DFT results

crystal, symmetry, system, functional, remark, result
Al₂O₃/Al₀.₂₅Ga₀.₇₅N(0001) interface, -, Al atom (bonded to 5 O at 1.81 to 1.97 Å; 2.1 Å from the defect's centre; 1.8 Å into the amorphous Al2O3 from the interface at the Ga face (0001) of Al0.25Ga0.75N) at an O vacancy (charge 0; 0.8 Å into the amorphous Al2O3 from the interface at the Ga face (0001) of Al0.25Ga0.75N) in a stack, r²SCAN ΔSCF on HSE06 geometries, atoms' shifts narrowly missed their lab check; one small model of the interface; the glass has partly ordered; the frozen core made Al's shifts 12% off in test molecules; includes this model's interface dipole, Al 2p CLS vs. the mean BE in the defect-free Al₀.₂₅Ga₀.₇₅N interior 1.07 eV
zinc blende aluminium arsenide, "F-43m, No. 216", "Ge_Al center, charge +1, atom: Al with 4 As at 2.45 to 2.49 Å, 4.0 Å from the defect", PBEsol ΔSCF on r²SCAN geometries, "such values missed their lab check, which had only other elements", Al 2p core-level shift relative to the perfect crystal 0.31 eV